Simulation summary

Zn2Cd3Mg3O8 (#38), neutral antisite zinc on the magnesium sublattice (ZnMg) (site 3 of 3), simulation box of 32 atoms by r2SCAN -> average outward relaxation of the first-neighbor shell around the defect 0.009 angstrom, largest displacement of a host atom 0.112 angstrom
Ca2ScRh7P3 (I-4m2), neutral P vacancy (5-fold site), 26-atom cell by r2SCAN -> average outward relaxation of the first-neighbor shell around the defect -0.059 angstrom, largest displacement of a host atom 0.132 angstrom